First-principles data

Si(100)-(2×1), with one H on each dimer atom, band of the C-C stretch of CH bonded to two C and Hf (2 modes per cell) at the reacting site after the step Si-H* + HfCp(NMe2)3 → Si-Hf(C5H5)(NMe2)2* + HNMe2, 1.2 nm² cell / r²SCAN+rVV10 (remark: the product may have lower forms) / harmonic vibrational frequency of the band's lowest mode: 1386 cm⁻¹ / highest harmonic frequency in the band: 1396 cm⁻¹